Calculated properties

HSE06+D3 run on TiSCl [Pmmn] finished: calculated least direct gap = 1.36 eV, density = 3.19 g/cm³
HSE06 run on Tl2CaGeTe4 [I-42m] finished: calculated least direct gap = 0.82 eV